Computed values

tetragonal germanium disulfide (space group I-42d), neutral vacancy on the S sublattice, in the germanium-rich limit, using a cell of 30 atoms by PBEsol -> defect formation enthalpy ΔH<sub>f</sub> 0.80 eV
magnesium zinc oxide MgZn<sub>2</sub>O<sub>3</sub> (space group P3m1), neutral native O interstitial, 36-atom host supercell, chemical potentials taken from the elemental phases by PBEsol -> defect formation enthalpy ΔH<sub>f</sub> 1.29 eV
ordered Cd<sub>0.5</sub>Zn<sub>0.5</sub>O (space group Pmm2), neutral vacancy on the Zn sublattice, +1% biaxial strain in the (100) plane of the ordered structure, 32-atom supercell, referenced to the pure elements by PBE -> defect formation enthalpy ΔH<sub>f</sub> 5.28 eV
HfNbCrN3 (space group P3m1), neutral Hf vacancy, 24-atom cell, from the pure elements by optB86b-vdW (remark: doubtful: it includes the strain energy of another functional's geometry) -> defect formation enthalpy ΔH<sub>f</sub> 2.71 eV
Si<sub>3</sub>CGe<sub>2</sub> (space group P3m1), neutral Si-on-C antisite, 24-atom host supercell, chemical potentials taken from the elemental phases by SevenNet-l3i5 (machine-learned potential) -> defect formation enthalpy ΔH<sub>f</sub> -0.71 eV
ordered Ta<sub>0.5</sub>Nb<sub>0.5</sub>Ru<sub>3</sub> (space group P4/mmm), neutral Nb-on-Ta antisite, 32-atom host supercell, chemical potentials taken from the elemental phases by PBEsol -> defect formation enthalpy ΔH<sub>f</sub> 0.19 eV
Ti-Ta-Re compound TiTaRe<sub>2</sub> (space group Fm-3m), neutral vacancy on the Ti sublattice, 32-atom host supercell, chemical potentials taken from the elemental phases by PBE -> defect formation enthalpy ΔH<sub>f</sub> 5.64 eV
GeSiN2O (space group Cm), neutral O vacancy (next to 2 Ge), 30-atom cell, from the pure elements by r²SCAN (remark: doubtful: it includes the strain energy of another functional's geometry) -> defect formation enthalpy ΔH<sub>f</sub> 3.22 eV
cobalt blue (CoAl<sub>2</sub>O<sub>4</sub>), neutral vacancy on the Co sublattice, 56-atom host supercell, chemical potentials taken from the elemental phases by r²SCAN -> defect formation enthalpy ΔH<sub>f</sub> 3.60 eV
Cu<sub>3</sub>TeS<sub>3</sub>Cl (space group R3m), neutral vacancy on the Cu sublattice, 32-atom host supercell, chemical potentials taken from the elemental phases by r²SCAN -> defect formation enthalpy ΔH<sub>f</sub> 0.64 eV
W2C (space group P-31m), neutral C vacancy (site 2 of 2), 27-atom cell, W-rich by PBE -> defect formation enthalpy ΔH<sub>f</sub> 0.07 eV
BaSrPI (space group R3m), neutral Sr-on-Ba antisite, 28-atom cell, from the pure elements by SevenNet-l3i5+D3(BJ) (machine-learned potential) -> defect formation enthalpy ΔH<sub>f</sub> 0.09 eV
tungsten molybdenum chromium nitride WMo<sub>2</sub>CrN<sub>4</sub> (space group P3m1), neutral vacancy on the Mo sublattice (site 2 of 2), 32-atom host supercell, chemical potentials taken from the elemental phases by r²SCAN (remark: doubtful: it includes the strain energy of another functional's geometry) -> defect formation enthalpy ΔH<sub>f</sub> 0.43 eV
ordered AlSb<sub>0.25</sub>As<sub>0.75</sub> (space group P-43m), neutral vacancy on the Sb sublattice, 32-atom host supercell, chemical potentials taken from the elemental phases by PBEsol+D3(BJ) (remark: doubtful: it includes the strain energy of another functional's geometry) -> defect formation enthalpy ΔH<sub>f</sub> 3.96 eV
PdSe2 (space group Pa-3), neutral Se vacancy, 24-atom cell, Pd-rich by LDA (remark: doubtful: it includes the strain energy of another functional's geometry) -> defect formation enthalpy ΔH<sub>f</sub> 1.03 eV
indium phosphide (InP), neutral Li at an interstitial site, in the phosphorus-rich limit, using a cell of 32 atoms by PET-OMat-S (machine-learned potential) -> defect formation enthalpy ΔH<sub>f</sub> -0.65 eV
O1-NiO2 (space group P-3m1), neutral Ni vacancy, 27-atom cell, Ni-rich by WC (remark: doubtful: it includes the strain energy of another functional's geometry) -> defect formation enthalpy ΔH<sub>f</sub> 6.60 eV
ordered Mg<sub>0.5</sub>Zn<sub>0.5</sub>O (space group R-3m), neutral vacancy on the O sublattice, 64-atom host supercell, chemical potentials taken from the elemental phases by PBEsol+D3(BJ) (remark: doubtful: it includes the strain energy of another functional's geometry) -> defect formation enthalpy ΔH<sub>f</sub> 5.36 eV
cobalt nickel silicide CoNi<sub>3</sub>Si<sub>8</sub> (space group Pmmm), neutral native Co interstitial, 24-atom host supercell, chemical potentials taken from the elemental phases by PET-OMat-S (machine-learned potential) -> defect formation enthalpy ΔH<sub>f</sub> -0.07 eV
platinum (Pt), neutral vacancy, 27-atom host supercell, chemical potentials taken from the elemental phases by PBE -> defect formation enthalpy ΔH<sub>f</sub> 0.70 eV [expt.: Pt (fcc, Fm-3m): vacancy formation energy = 1.51 eV (monovacancy, quenching)]
LaAlO3 (space group Imma), neutral Al vacancy, 40-atom cell, from the pure elements by PBEsol -> defect formation enthalpy ΔH<sub>f</sub> 12.29 eV
ordered Cd<sub>0.25</sub>Zn<sub>0.75</sub>O (space group P3m1), neutral native Zn interstitial, 32-atom host supercell, chemical potentials taken from the elemental phases by PBE+D4 (remark: doubtful: it includes the strain energy of another functional's geometry) -> defect formation enthalpy ΔH<sub>f</sub> 1.79 eV
SnSSe (space group Imma), neutral Sn interstitial, 24-atom cell, from the pure elements by r²SCAN -> defect formation enthalpy ΔH<sub>f</sub> 0.64 eV
triclinic ruthenium tetraphosphide, neutral vacancy on the P sublattice (site 1 of 6), in the phosphorus-rich limit, using a cell of 30 atoms by PET-OMat-S (machine-learned potential) -> defect formation enthalpy ΔH<sub>f</sub> 3.14 eV